Within HSE06 hybrid DFT, B replacing Al paired with Hf replacing Al in wurtzite aluminium nitride (P6_3mc) (charge 0, spin 1/2, about C1 symmetry, nucleus: N with 4 Al at 1.89 to 1.92 Å, 3.54 Å from the atom with the most spin) is found to have an isotropic ¹⁴N hyperfine coupling a of 22.0 MHz, an axial ¹⁴N hyperfine coupling b (A∥ = a + 2b) of 1.22 MHz, a quadrupole coupling eQVzz/h of ¹⁴N of 0.33 MHz, a field-gradient asymmetry η of 0.50, a net spin on the atom (in its Voronoi cell) of 0.049 electrons and a net s spin on the atom (in its PAW sphere) of 0.007 electrons.